Computed values

- HfSnO₄ in #119, Sc_Hf defect, 1 out of 5: r2SCAN lattice parameter a 3.974 Å, c-axis lattice parameter 10.54 Å, average nearest-neighbor distance at the 6-coordinate dopant site 2.118 Å, per-atom volume change ΔV/V0 0.288 %